First-principles data

Calculations on the gas-phase dissociative ionization e⁻ + dmae → (CH3)2NCH2CH2 + O⁺ + 2 e⁻ (parent molecule: 2-dimethylaminoethoxyl radical) with CCSD(T)//ωB97X-D3(BJ) (remark: not checked against measurements) yield a minimum energy thermochemically required for the reaction at 0 K of 17.41 eV.